Calculated properties

monoclinic (P21/c) HfO2 with Sr on 6.25% of the cation sites and compensating vacancies on 3.12% of the O sites, stress-free, one quasi-random Hf30Sr2O62 cell; LDA (remark: not checked against measurements); tr(ε∞)/3 4.86
HfO2 in the tetragonal P42/nmc structure with In replacing 6.25% of the cations, charge-balanced by vacancies on 1.56% of the O sites, clamped to the polar phase's (001) plane at -2% biaxial strain, in its own lowest orientation, one quasi-random Hf30In2O63 cell; GGA-PBEsol (remark: not checked against measurements; the tetragonal cell is distorted, and is tetragonal only on average); tr(ε∞)/3 5.13
tetragonal (P42/nmc) HfO2 with Al on 6.25% of the cation sites and Nb on 6.25% of the cation sites, stress-free, one quasi-random Hf28Al2Nb2O64 cell; r2SCAN+rVV10 (remark: not checked against measurements; the tetragonal cell is distorted, and is tetragonal only on average; the cell is held, and may deform if free); tr(ε∞)/3 4.71
ZrO2 doped with 12.5% Nb (cation-site basis) in the polar orthorhombic Pca2_1 phase, with 3.12% cation vacancies (cation-site basis) as charge compensation, stress-free, one quasi-random Zr27Nb4O64 cell; LDA (remark: not checked against measurements); tr(ε∞)/3 5.66
barium-doped ZrO2, monoclinic P21/c polymorph, 3.12% cation-site substitution, 1.56% of O sites vacant as compensation, stress-free, one quasi-random Zr31BaO63 cell; LDA (remark: not checked against measurements); tr(ε∞)/3 5.28
lutetium-doped Hf0.5Zr0.5O2, monoclinic P21/c polymorph, 12.5% cation-site substitution, 3.12% of O sites vacant as compensation, stress-free, one quasi-random Hf14Zr14Lu4O62 cell; r2SCAN+rVV10 (remark: not checked against measurements); tr(ε∞)/3 4.57
monoclinic (P21/c) ZrO2 with Ca on 3.12% of the cation sites and Ta on 6.25% of the cation sites, stress-free, one quasi-random Zr29Ta2CaO64 cell; GGA-PBEsol (remark: not checked against measurements); tr(ε∞)/3 5.32
ZrO2 in the tetragonal P42/nmc structure with Zn replacing 3.12% of the cations, charge-balanced by vacancies on 1.56% of the O sites, clamped to the polar phase's (111) plane at +2% biaxial strain, in its own lowest orientation, one quasi-random Zr31ZnO63 cell; r2SCAN+rVV10 (remark: not checked against measurements; the tetragonal cell is distorted, and is tetragonal only on average); tr(ε∞)/3 4.99
Pca2₁ ZrO2 with Sc on 6.25% and Ta on 6.25% of the cation sites, stress-free, one quasi-random Zr28Sc2Ta2O64 cell; r²SCAN (remark: not checked against measurements); tr(ε∞)/3 5.06
P21/c ZrO2 co-doped with 6.25% Gd and 3.12% Ce on the cation sublattice, charge-compensated by vacancies on 1.56% of O sites, stress-free, one quasi-random Zr29Gd2CeO63 cell; HSE06 (remark: not checked against measurements); tr(ε∞)/3 4.49
ZrO2 in the tetragonal P42/nmc structure with Ga replacing 6.25% of the cations, charge-balanced by vacancies on 1.56% of the O sites, clamped to the polar phase's (001) plane at -3% biaxial strain, in its own lowest orientation, one quasi-random Zr30Ga2O63 cell; GGA-PBEsol (remark: not checked against measurements); tr(ε∞)/3 5.48
calcium-doped HfO2, monoclinic P21/c polymorph, 3.12% cation-site substitution, 1.56% of O sites vacant as compensation, stress-free, one quasi-random Hf31CaO63 cell; r²SCAN (remark: not checked against measurements); tr(ε∞)/3 4.49